## reduced-density amorphous InGaZnO4 (ρ = 5.24 g cm⁻³), O atom (bonded to 1 In, 1 Ga and 1 Zn; 2.84 Å from the defect) at interstitial H (charge -1; as a hydroxyl; nearest metals Zn at 2.5 Å, In at 2.5 Å, In at 2.6 Å, Zn at 2.6 Å and In at 3.6 Å)
LAK on r2SCAN geometries results
remark: such values missed their lab check; a learned potential made the glass; metals trap two of the electrons, and in HSE06 such forms are almost never as stable as charge +1; includes a lasting rearrangement of the glass
quadrupole coupling C_Q of ¹⁷O: 4.27 MHz

## a-InGaZnO (In:Ga:Zn = 1:1:2), O atom (bonded to 1 In and 3 Zn at 2.02 to 2.17 Å), defect-free, melt-quenched sample 2
LAK on r2SCAN geometries results
remark: such values missed their lab check; a learned potential made the glass
quadrupole coupling C_Q of ¹⁷O: 1.62 MHz

## amorphous In-Ga-Zn oxide (In:Ga:Zn = 3:1:2), O atom (bonded to 2 In and 2 Zn; 3.47 Å from the defect) at interstitial H (charge -1; as H on metal; nearest metals Ga at 1.6 Å, In at 2.2 Å, Zn at 3.2 Å, Zn at 3.3 Å and Zn at 3.3 Å)
HSE06 on r2SCAN geometries results
remark: such values missed their lab check; a learned potential made the glass; usually not the lowest form at this charge
quadrupole coupling C_Q of ¹⁷O: -2.44 MHz

## a-InGaZnO (In:Ga:Zn = 2:1:1), O atom (bonded to 1 In, 1 Ga and 2 Zn; 3.09 Å from the defect) at interstitial H (charge -1; as a hydroxyl; nearest metals In at 2.5 Å, In at 2.7 Å, Zn at 2.8 Å, Zn at 2.8 Å and In at 2.9 Å)
HSE06 on r2SCAN geometries results
remark: such values missed their lab check; a learned potential made the glass; the structure isn't a minimum in HSE06; metals trap two of the electrons, and in HSE06 such forms are almost never as stable as charge +1; includes a lasting rearrangement of the glass
quadrupole coupling C_Q of ¹⁷O: 4.03 MHz

## non-crystalline In-Ga oxide of metal composition In:Ga = 1:1, O atom (bonded to 3 Ga at 1.83 to 1.96 Å), defect-free, melt-quenched sample 3
HSE06 on r2SCAN geometries results
remark: such values missed their lab check; a learned potential made the glass
quadrupole coupling C_Q of ¹⁷O: 6.10 MHz

## amorphous In-Ga oxide (In:Ga = 3:1), O atom (bonded to 1 In and 2 Ga at 1.84 to 2.18 Å), defect-free, quenched sample 3
r2SCAN with semicore states results
remark: such values missed their lab check; a learned potential made the glass
quadrupole coupling C_Q of ¹⁷O: 3.84 MHz

## Ga2O3 with an amorphous structure, O atom (bonded to 3 Ga; 3.22 Å from the defect) at an O vacancy holding one H (charge -1; as H on metal; the missing O was bonded to 3 Ga; nearest metals Ga at 1.5 Å, Ga at 1.7 Å, Ga at 2.2 Å, Ga at 2.9 Å and Ga at 3.4 Å)
r2SCAN results
remark: such values missed their lab check; a learned potential made the glass; metals trap two of the electrons, and in HSE06 such forms are almost never as stable as charge +1; includes a lasting rearrangement of the glass
quadrupole coupling C_Q of ¹⁷O: 6.09 MHz
field-gradient asymmetry η: 0.12

## a-InGaZnO (In:Ga:Zn = 1:4:1), O atom (bonded to 2 Ga and 1 Zn; 3.54 Å from the defect) at an O vacancy (charge +2; the missing O was bonded to 2 In and 1 Ga; nearest metals Ga at 2.2 Å, In at 2.5 Å, In at 2.6 Å, Ga at 3.1 Å and In at 3.4 Å)
HSE06 on r2SCAN geometries results
remark: such values missed their lab check; a learned potential made the glass
quadrupole coupling C_Q of ¹⁷O: 5.09 MHz

## a-InGaZnO (In:Ga:Zn = 5:1:3), O atom (bonded to 2 In and 2 Zn at 1.95 to 2.19 Å) (the lower in coupling of 2 such), defect-free, melt-quenched sample 2
LAK on r2SCAN geometries results
remark: such values missed their lab check; a learned potential made the glass
quadrupole coupling C_Q of ¹⁷O: -1.43 MHz

## In2O3 with an amorphous structure, O atom (neighbours In at 2.15 Å (which has 5 O), In at 2.16 Å (4 O), In at 2.23 Å (5 O), In at 2.30 Å (7 O); 2.69 Å from the defect) at an O vacancy holding two H (charge 0; as two H on metals; the missing O was bonded to 4 In; nearest metals In at 2.1 Å, In at 2.4 Å, In at 2.7 Å, In at 2.8 Å and In at 3.5 Å)
r2SCAN results
remark: such values missed their lab check; a learned potential made the glass; includes a lasting rearrangement of the glass
quadrupole coupling C_Q of ¹⁷O: -2.67 MHz
field-gradient asymmetry η: 0.75

## amorphous In-Zn oxide (In:Zn = 1:1), O atom (bonded to 2 In and 2 Zn; 3.19 Å from the defect) at an O vacancy (charge 0; the missing O was bonded to 2 In and 3 Zn; nearest metals Zn at 1.7 Å, In at 2.0 Å, Zn at 2.2 Å, Zn at 2.6 Å and In at 2.6 Å)
LAK on r2SCAN geometries results
remark: such values missed their lab check; a learned potential made the glass
quadrupole coupling C_Q of ¹⁷O: -2.15 MHz

## a-InGaZnO (In:Ga:Zn = 2:3:1), O atom (bonded to 2 In, 1 Ga and 1 Zn at 1.86 to 2.39 Å), defect-free, melt-quenched sample 1
r2SCAN results
remark: such values missed their lab check; a learned potential made the glass; the sign means little, as η is near 1
quadrupole coupling C_Q of ¹⁷O: -2.79 MHz
field-gradient asymmetry η: 0.96

## amorphous In-Ga oxide (In:Ga = 2:1), O atom (bonded to 3 In and 1 Ga; 3.27 Å from the defect) at interstitial H (charge -1; as H on metal; nearest metals In at 1.8 Å, In at 2.2 Å, Ga at 2.3 Å, In at 2.6 Å and Ga at 3.5 Å)
HSE06 on r2SCAN geometries results
remark: such values missed their lab check; a learned potential made the glass; usually not the lowest form at this charge
quadrupole coupling C_Q of ¹⁷O: 2.40 MHz

## a-InGaZnO (In:Ga:Zn = 1:2:1), O atom (bonded to 3 Ga; 2.90 Å from the defect) at an O vacancy (charge +2; the missing O was bonded to 3 Ga; nearest metals Ga at 2.5 Å, Ga at 2.6 Å, Ga at 2.8 Å, Zn at 3.5 Å and Ga at 3.6 Å)
r2SCAN results
remark: such values missed their lab check; a learned potential made the glass; includes a lasting rearrangement of the glass
quadrupole coupling C_Q of ¹⁷O: 5.28 MHz
field-gradient asymmetry η: 0.53

## amorphous In-Ga-Zn oxide (In:Ga:Zn = 2:2:1), O atom (bonded to 1 In and 2 Ga; 3.15 Å from the defect) at interstitial H (charge -1; as a hydroxyl; nearest metals Zn at 2.3 Å, Ga at 2.4 Å, Ga at 2.4 Å, In at 2.8 Å and In at 2.9 Å)
r2SCAN results
remark: such values missed their lab check; a learned potential made the glass; it may ionize in a larger cell; metals trap two of the electrons, and in HSE06 such forms are almost never as stable as charge +1
quadrupole coupling C_Q of ¹⁷O: 5.48 MHz
field-gradient asymmetry η: 0.23

## a-InGaZnO (In:Ga:Zn = 4:1:1), O atom (bonded to 2 In, 1 Ga and 1 Zn at 1.98 to 2.15 Å), defect-free, melt-quenched sample 4
HSE06 on r2SCAN geometries results
remark: such values missed their lab check; a learned potential made the glass
quadrupole coupling C_Q of ¹⁷O: -2.97 MHz

## a-InGaZnO (In:Ga:Zn = 1:3:2), O atom (neighbours Ga at 1.86 Å (which has 3 O), Zn at 2.08 Å (4 O), In at 2.29 Å (6 O), In at 2.47 Å (6 O); 2.44 Å from the defect) at an O vacancy holding one H (charge +1; as H on metal; the missing O was bonded to 1 In and 3 Ga; nearest metals Ga at 1.6 Å, Ga at 2.3 Å, In at 2.4 Å, Ga at 2.5 Å and Ga at 3.1 Å)
LAK on r2SCAN geometries results
remark: such values missed their lab check; a learned potential made the glass
quadrupole coupling C_Q of ¹⁷O: -1.34 MHz
field-gradient asymmetry η: 0.72

## non-crystalline Ga-Zn oxide of metal composition Ga:Zn = 2:1, O atom (bonded to 2 Ga and 1 Zn; to 2 Ga and 2 Zn without the defect; 2.84 Å from the defect) at an O vacancy holding one H (charge -1; as H on metal; the missing O was bonded to 2 Ga and 1 Zn; nearest metals Ga at 1.3 Å, Ga at 2.0 Å, Zn at 2.1 Å, Ga at 3.1 Å and Ga at 3.3 Å)
HSE06 on r2SCAN geometries results
remark: such values missed their lab check; a learned potential made the glass; metals trap two of the electrons, and in HSE06 such forms are almost never as stable as charge +1
quadrupole coupling C_Q of ¹⁷O: 5.16 MHz